Computed values

At the HSE06@PBE level, an ultrathin sheet of tungsten sulfoselenide [C2/m, monoclinic] (2-layer stack) shows an ionization potential (IP) of 5.28 eV.
At the PW91 level, an ultrathin sheet of HfSnS<sub>4</sub> [C2/m, monoclinic] (2-layer stack) shows an ionization potential (IP) of 6.56 eV.
According to r²SCAN, the GeSi<sub>2</sub>N<sub>4</sub> (0 1 0) surface [P2<sub>1</sub>/m, monoclinic] (5.9 Å thick film) has an ionization potential (IP) of 6.43 eV.
At the LDA level, the Al<sub>5</sub>GaN<sub>6</sub> (10-10) surface [P31m, trigonal] (9.4 Å thick film) shows an ionization potential (IP) of 6.11 eV.
At the PBEsol level, the rock-salt scandium nitride (0 0 1) surface (6.8 Å thick film) shows an ionization potential (IP) of 3.60 eV.
According to PBE, the (010) surface of ScTaO4 [C2/c] (10.8 Å film) has an ionization potential (IP) of 6.53 eV.
At the HSE06 level, an ultrathin sheet of lead(II) sulfide shows an ionization potential (IP) of 4.65 eV.
According to PBEsol, the TiGeO<sub>4</sub> (0 1 0) surface [Cmmm, orthorhombic] (9.6 Å thick film) has an ionization potential (IP) of 7.47 eV.